formula  symmetry  case  functional  result
La3Ir0.875Ta0.125O7  #63  random mixed crystal  r²SCAN  average sphere-integrated spin moment magnitude per Ir atom 0.79 μB; average sphere-integrated spin moment magnitude per O atom 0.07 μB
monoclinic ZrO2  -  nearest-neighbor La_Zr–Sc_Zr pair  HSE  metastable trap level E_t − E_v (2-/-) 1.25 eV; metastable trap depth E_c − E_t (2-/-) 3.96 eV
C4H12CaO10(001) surface  #2  top layer half a plane of O, then 2 H, from the bulk band edges  HSE  E_vac − E_CBM 1.90 eV
MnPd12Ag3  P4/mmm  -  r²SCAN  computed energy band gap 0.00 eV